| compound | space group | system | theory | remark | result |
|---|---|---|---|---|---|
| α-cristobalite SiO2(101) with 4.9 Q3 silanols (single Si-OH) per nm² | - | reaction O-Sc(C5H5)2* + O3 → O-Sc(C5H5)(C5H5O3)* (oxidant's insertion; following O-H* + ScCp3 → O-Sc(C5H5)2* + CpH; the grafted Sc is bonded to one O and one OH of the surface), surface cell area 1.63 nm² | HSE06-D3(BJ)//r²SCAN+rVV10 | not checked against measurements; its electronic state is in doubt; one determinant describes ozone poorly | activation barrier relative to the adsorbed state 0.21 eV |
| amorphous In-Zn-O with In:Zn = 5:1 | - | O atom (bonded to 3 In and 1 Zn; 3.00 Å from the defect) (the higher in coupling of 2 such) at an O vacancy (charge +2; the missing O was bonded to 1 In and 2 Zn; nearest metals In at 2.2 Å, Zn at 2.3 Å, Zn at 2.5 Å, In at 3.2 Å and In at 3.7 Å) | HSE06 on r²SCAN geometries | such values missed their lab check; a learned potential made the glass | C_Q(¹⁷O) 2.04 MHz |
| Ta | Im-3m | P migration by the interstitial mechanism | r²SCAN+rVV10 + harmonic transition-state theory on rescaled r²SCAN geometries and vibrations | not checked against measurements; most of the impurity would be trapped at vacancies, so a measured diffusivity would be lower | log10 diffusivity (m²/s, T = 100 °C) -19.4; log10 diffusivity (m²/s, T = 400 °C) -13.4; log10 diffusivity (m²/s, T = 800 °C) -10.7; Arrhenius activation energy Ea of diffusion at 400 °C 0.99 eV; log₁₀[D₀/(m² s⁻¹)] at 400 °C -6.0 |
| amorphous In-Zn-O with In:Zn = 1:2 | - | O atom (bonded to 1 In and 3 Zn at 1.94 to 2.19 Å), pristine, quenched model 6 | HSE06 on r²SCAN geometries | such values missed their lab check; a learned potential made the glass | C_Q(¹⁷O) 2.77 MHz |
| rock-salt SrO with 2 Ba for Sr in 16 formula units | - | one quasi-random cell, stress-free, space group Fmmm | r²SCAN+rVV10 | not checked against measurements | oxygen character of the valence-band-edge states 0.88; barium character of the valence-band-edge states 0.06; strontium character of the valence-band-edge states 0.06; Sr character of the CBM 0.86; Ba character of the CBM 0.11 |
| single Co adatom on the Cu(100) surface alloy with 25 at.% Ge in the outermost layer | - | - | RPBE | the same calculation in r2SCAN+rVV10 missed its lab check on metal adatoms; the adatom is metastable, as it's lower once it enters or rearranges the surface; the added element's arrangement is assumed | ΔE_ads from the free atom (negative = exothermic) -2.563 eV |
| amorphous Ga-Zn-O with Ga:Zn = 2:1 | - | H atom (of a hydroxyl; nearest O at 0.972 and 2.18 Å; its O has Ga at 1.88 Å (which has 5 O), Zn at 2.01 Å (5 O)) at interstitial H (charge -1; as a hydroxyl; nearest metals Ga at 2.4 Å, Zn at 2.5 Å, Zn at 2.7 Å, Ga at 3.2 Å and Ga at 3.2 Å) | LAK on r²SCAN geometries | such values missed their lab check, which had only other elements; a learned potential made the glass; metals trap two of the electrons | ²H C_Q 0.274 MHz; η (EFG) 0.06 |
| anatase (TiO2) | - | manganese replacing titanium, charge +1, spin 2, about Cs symmetry, nucleus: O with 1 Mn at 1.84 Å and 2 Ti at 1.95 to 1.99 Å, 1.84 Å from the atom with the most spin | HSE06 hybrid DFT | a lower, rearranged state exists; a state with opposed spins is lower; the ground state is unsure | oxygen-17 hyperfine interaction tensor eigenvalue closest to zero -0.49 MHz; ¹⁷O principal hyperfine coupling constant (middle by magnitude) -1.53 MHz; ¹⁷O HFC principal value Aii (greatest in magnitude) 7.83 MHz; core spin-polarisation contribution to A_iso(¹⁷O) 0.24 MHz |
| Co/Mg(0001) (single adatom, B step, triangular microfacet) | - | - | transition-state theory on RPBE with r²SCAN+rVV10's prefactor | the same calculation in r2SCAN+rVV10 missed its lab check on barriers; the adatom is metastable, as it's lower once it enters or rearranges the surface; only a scale, as the barrier is under 3 kT | terrace hopping rate per path at 25 °C 8.9e+11 s⁻¹; terrace hopping rate per path at 100 °C 1.1e+12 s⁻¹; terrace hopping rate per path at 250 °C 1.3e+12 s⁻¹; terrace hopping rate per path at 400 °C 1.5e+12 s⁻¹ |
| fragmentation of adsorbed SiH3Cl into adsorbed SiH2Cl and one hydrogen adatom on the Si-terminated (112) face of tetragonal WSi2 with silicon predeposited at an areal density of 9.6 atoms/nm² | - | 1.24 nm² surface supercell | harmonic transition-state theory on r²SCAN+rVV10//rev-vdW-DF2 | the same calculation in rev-vdW-DF2 missed its lab check on clean surfaces' barriers; the surface itself rearranges | log10 of the forward rate constant in s⁻¹ at 200 °C 8.8; log10 of the forward rate constant in s⁻¹ at 300 °C 9.3; log10 of the forward rate constant in s⁻¹ at 400 °C 9.7; log10 of the backward rate constant in site⁻¹ s⁻¹ at 300 °C and unit coverages 0.7; log10 of the probability of reaction per surface impingement from the gas at 300 °C -1.2 |
| the reaction Ru(C2H5)Cp(CO)2* → Ru(cyclo[CCHCHCHCH])(C2H5)(CO)2* + H* on Ru(10-15) precovered with 4.1 C2H5 per nm² | - | 1.69 nm² cell | harmonic transition-state theory on optB88-vdW//rev-vdW-DF2 | the same calculation in rev-vdW-DF2 missed its lab check on clean surfaces' barriers; the barrier may be far too high, as the path may not begin at the reactant's lowest pose; any barrier to entering the layer is left out; may be too fast, as any rise to the separated fragments isn't counted | log10 γ (reaction probability per gas-phase collision with the surface, no blocking by the layer, 300 °C) 0.0 |
| reaction Co(iPr-amd)2* → Co(iPr-amd)* + iPr-amd* on Si-terminated CoSi2(111) precovered with 6.1 Co per nm² | - | 1.49 nm² cell, iPr-amd: N,N'-diisopropylacetamidinate | r²SCAN+rVV10//rev-vdW-DF2 | the same calculation in rev-vdW-DF2 missed its lab check on clean surfaces' barriers; DFT didn't follow the whole path; may be bound too weakly, as this method favours another spin; the top lies below the separated reactants or products | ETS relative to the gas-phase reactant -3.63 eV |
| C on S's site in free-standing monolayer WS2 (2H) under 2% biaxial compression | - | - | HSE06 hybrid DFT | a lower bound, as the guest's own compounds aren't counted; not checked against measurements | formation energy of the defect in its neutral state, W-rich, with C from graphite 2.62 eV; formation energy of the defect in its neutral state, S-rich, with C from graphite 3.97 eV |
| Ru2Al3 | I4/mmm | Ni migration by the vacancy mechanism, on Ru's site, paired with a vacancy of Ru | r2SCAN meta-GGA | - | Bader atomic charge of nickel in the transition-state configuration -1.60 e; magnetic moment of Ni at the transition state 0 μ_B; transition-state relaxation volume 1.2 Å³; minimum Ni-Al distance at the transition state 2.47 Å; minimum Ni-Ru distance at the transition state 2.96 Å |
| CH3CH2I* → C2H5* + I* on Mo(110) precovered with 8.9 Cl/nm² | - | 1.12 nm² surface supercell | RPBE//rev-vdW-DF2 | the layer rearranges into a higher form than its reference, and a lower one may exist; the barrier may be too high, as the path starts above the reactants' lowest state; the saddle is mainly another motion than the bond's breaking | activation energy of the reverse reaction from the separately adsorbed products 0.62 eV |
| P42/nmc tetragonal ZrO2 containing 6.25% aluminum and 6.25% tantalum on the metal sites | - | polar-phase (001) in-plane lattice, ε∥ = +2%, this phase in its lowest-energy epitaxial orientation, single quasirandom Zr28Al2Ta2O64 supercell | HSE06 on r²SCAN+rVV10 geometries | the same calculation in r2SCAN+rVV10 missed its lab check; the tetragonal cell is distorted, and is tetragonal only on average | total energy minus that of the monoclinic film 75.7 meV per formula unit |
| Al(C2H5)2Br on aluminum-terminated D0₂₃-structured ZrAl3(110) | - | - | detailed balance with unit sticking on optB88-vdW//rev-vdW-DF2 | the same calculation in rev-vdW-DF2 missed its lab check on binding energies; some starts fell apart, so it may be short-lived | log10 of the desorption rate constant in s⁻¹ at 200 °C 0.5; log10 of the desorption rate constant in s⁻¹ at 300 °C 3.5; log10 of the desorption rate constant in s⁻¹ at 400 °C 5.5 |
| gas-phase reaction HfCl4 + CH3CH2OH → Hf(CH3CH2O)Cl3 + HCl | - | - | CCSD(T)//ωB97X-D3(BJ) | the same calculation in ωB97M-V missed its lab check on transition metals' reaction enthalpies | enthalpy of reaction at 298 K -12.4 kJ/mol |
| beta-ZrF4 (100) | - | ligand transfer F* + Zn(C2H5)2 → C2H5* + ZnF(C2H5), which hands C2H5 to a top Zr atom (originally bonded to 6 F), surface unit cell of 1.54 nm² | rev-vdW-DF2//r²SCAN+rVV10 | not checked against measurements | E_ads of the reactant prior to reaction (more negative = stronger binding) -0.26 eV; reaction energy from the separated reactants to the separated products 0.88 eV |
| monoclinic HfO2 | - | pair made of nitrogen replacing oxygen and nitrogen replacing oxygen, lowest-energy structure taken separately for each charge | HSE06 hybrid DFT | the spin is unsure; not checked against measurements | relaxation volume of the defect with charge +2, electron chemical potential at the VBM 4.2 Å³; relaxation volume of the defect with charge +2, electron chemical potential at the CBM 4.3 Å³ |
| 4H-SiC | - | pair made of chlorine replacing carbon and vanadium replacing silicon, 4H polytype, charge +1, spin 3/2, on the quasi-cubic site of C and the quasi-cubic site of Si, about Cs symmetry, nucleus: C with 4 Si at 1.87 to 1.89 Å, 5.9 Å from the atom with the most spin | r²SCAN on HSE06 geometries | in a test radical the isotropic part was over 25% off the all-electron value | carbon-13 contact hyperfine coupling 10.9 MHz; b(¹³C) (where A∥ = a + 2b) 0.50 MHz |
| system of one He atom and a single unsupported 1H-MoTe2 sheet without defects | - | - | transition-state theory on r²SCAN+rVV10 | not checked against measurements; rough, by a factor of ten or more; no tunnelling | log10(rate/s⁻¹) for single-pore barrier crossing from the gas (p = 1 bar, T = 25 °C) -57.5; log10(A/s⁻¹) for barrier crossing through the sheet, per pore, from the gas at 1 bar and 25 °C 6.1; log10(rate/s⁻¹) for single-pore barrier crossing from the gas (p = 1 bar, T = 400 °C) -21.7; log10(A/s⁻¹) for barrier crossing through the sheet, per pore, from the gas at 1 bar and 400 °C 6.5 |
| sinoite (Si2N2O) | - | oxygen–silicon divacancy, lowest-energy structure taken separately for each charge | r2SCAN meta-GGA | not checked against measurements | (-/2-) thermodynamic transition level above the valence band edge 2.52 eV; pressure coefficient of ε(-1/-2) − EV 33 meV/GPa; pressure derivative of the (-1/-2) level depth below the conduction-band minimum 34 meV/GPa |
| amorphous Ga2O3 | - | Ga atom (neighbours O at 1.86, 1.89, 1.93, 2.00 and 2.01 Å; nearest metal Ga at 2.76 Å; 3.6 Å from the defect) at an O vacancy (charge +2; the missing O was bonded to 3 Ga; nearest metals Ga at 1.6 Å, Ga at 2.0 Å, Ga at 2.1 Å, Ga at 3.6 Å and Ga at 3.6 Å) | r2SCAN meta-GGA | such values missed their lab check; a learned potential made the glass; includes a lasting rearrangement of the glass | ⁷¹Ga quadrupolar coupling constant C_Q 10.2 MHz; η (EFG) 0.45 |
| a-HfO2 between two TaN(001) contacts (4.8 extra O/nm²) | - | Hf atom (bonded to 1 H at 2.00 Å and 5 O at 2.01 to 2.27 Å; bonded to the added H; 3.4 Å into the amorphous HfO2 from the electrode's outer plane) at interstitial H (1.8 Å into the amorphous HfO2 from the electrode's outer plane) in a stack | LAK ΔSCF on r²SCAN geometries | atoms' shifts narrowly missed their lab check; one small model of the interface; the stack has a lower, rebuilt form; a final state screened by an electron from the metal, up to 1 eV under the poorly screened one; the oxide's binding energies are probably too high | Hf 4f binding energy relative to gas-phase HfF4 (solid referenced to the Fermi level, gas to the vacuum level) -7.99 eV |
| the aqueous cleavage of the Ge-Ge bond of Ge(OH)-Ge at a corner of a ten-atom cage cut from germanium and capped with H, as on a (111) face (a cluster model of germanium) by HF2⁻ | - | 3 further explicit waters, etchant at 1 mol/L, associative path | ωB97M-V/SMD//B3LYP-D4 | this method missed its lab check; the change with temperature is unreliable; ωB97M-V's barriers for Ge and SiGe are far above those from measured etch rates | overall free-energy barrier ΔG‡ (80 °C, largest climb from the reactants or any earlier minimum) 141.5 kJ/mol; log10(k_Eyring/s⁻¹) per bond at 80 °C with 1 mol/L etchant -8.1 |
| PtAl2 | #225 | free-standing 0.82 nm diameter [100] nanowire, Al12Pt6 per period, 18 atoms in total | RPBE on rescaled r²SCAN geometries | not checked against measurements | energy per atom relative to the bulk crystal at 0 K 0.738 eV per atom; (E − E_bulk)/A at 0 K (A the nominal surface area) 1.37 J/m² |
| borophosphosilicate glass (Si28B6P4O75, B:P:Si = 3:2:14) | - | reaction B-O + HBr → B-Br + H-O of one molecule with one B-O bond, product structure for a typical bond of length 1.38 Å, where the B under attack has 3 O neighbors and the departing O has 1 B and 1 P, at 142° to the bond | r²SCAN+rVV10 | the glass is a bond-switching model | interatomic distance from the attacked B center to the leaving-group O 2.47 Å; B···Br separation of the attacked centre and the guest molecule's Br 1.95 Å; distance between the Br of the molecule and the transferred H 3.56 Å; distance between the leaving O and the transferred H 0.99 Å |
| beta-Si3N4 | - | pair made of aluminum replacing silicon and a vacant nitrogen site, N site with 3 Si ligands, mean bond length 1.73 Å, net spin moment 0 μB when the charge is 0 and 1 μB when it is -1 | HSE06 hybrid DFT | such values missed their lab check | Franck–Condon relaxation energy in charge state 0 after a vertical transition from charge state -1 1.05 eV; S (q = 0, from the q = -1 geometry) 29; effective harmonic phonon energy of the q = 0 potential energy curve in the 0/-1 configuration coordinate diagram 30 meV; Franck–Condon relaxation energy in charge state -1 after a vertical transition from charge state 0 1.15 eV; S (q = -1, from the q = 0 geometry) 27; effective harmonic phonon energy of the q = -1 potential energy curve in the 0/-1 configuration coordinate diagram 37 meV |
| P63mc 4H-SiC with 2.78% O occupancy of the Si sublattice (1.3×10²¹ cm⁻³) | - | periodic array of neutral dopants, hexagonal site beside 4 C, at the undoped r2SCAN lattice, site symmetry m, no SOC | TASK on r²SCAN geometries | not checked against measurements; another form is close in energy, and other methods may prefer it | ΔEV on doping (host-core aligned) 0.075 eV; remaining spectral weight at the top of the valence band 80 %; O character at the top of the valence band 7.3 %; valence-band-edge spin splitting ΔEv (minority − majority) 0.063 eV; change in CBM energy due to doping, with the host atom cores as reference 0.176 eV; remaining spectral weight at the bottom of the conduction band 87 % |
| reaction Ir(EtCp)(cod)* → Ir(cyclo[CCH2CH2CHCHCH2CH2CH])(EtCp)* + H* on Ir(211) precovered with 7.7 NH per nm² | - | 1.82 nm² cell, cod: 1,5-cyclooctadiene | RPBE//rev-vdW-DF2 | the clean surface was searched harder than the layer; it binds differently on the clean surface | transition-state energy relative to that on the clean surface, both referenced to the gas phase 2.72 eV |
| gas-phase dissociation PdH(hfac) → PdH + hfac | - | hfac: hexafluoroacetylacetonato | PBE0-D3(BJ)//ωB97X-D3(BJ) | not checked against measurements | bond dissociation energy (BDE) at 0 K 2.76 eV |